Crystal; Space group; Theory; Result
Cr2IrB2; No. 71; r2SCAN + SOC; "orbital moment per Ir atom (M ∥ a) 0.024 Bohr magnetons; Cr orbital magnetic moment (spin quantization axis along b) 0.015 Bohr magnetons"
ScTiCoRu; No. 99; r2SCAN + SOC; "Sc orbital moment for magnetization along the c axis -0.006 Bohr magnetons; Ti orbital moment for magnetization along the c axis -0.008 Bohr magnetons; orbital moment per Sc atom (M ∥ a) -0.007 Bohr magnetons; orbital moment per Ti atom (M ∥ a) -0.010 Bohr magnetons"
FeCoPdPt; No. 119; r2SCAN + SOC; "Fe orbital moment for magnetization along the c axis 0.067 Bohr magnetons; Pd orbital moment for magnetization along the c axis 0.005 Bohr magnetons; Pt orbital moment for magnetization along the c axis 0.117 Bohr magnetons; orbital moment per Fe atom (M ∥ a) 0.077 Bohr magnetons; orbital moment per Co atom (M ∥ a) 0.088 Bohr magnetons"
TiMnRu2; No. 225; r2SCAN + SOC; "orbital moment μL of Mn with magnetisation parallel to [1 1 −1] 0.026 Bohr magnetons; orbital moment μL of Ru with magnetisation parallel to [1 1 −1] 0.003 Bohr magnetons; orbital moment μL of Mn with magnetisation parallel to [1 −1 0] 0.027 Bohr magnetons; orbital moment μL of Ru with magnetisation parallel to [1 −1 0] -0.001 Bohr magnetons"